Calculated properties

Compound	Symmetry	Case	Method	Net moment [μB per atom]
Fe2CoNi	P4/mmm	-1% biaxial strain in the (100) plane	TPSS	1.95
Fe3Pb2	R-3m, No. 166	-	MS2	1.38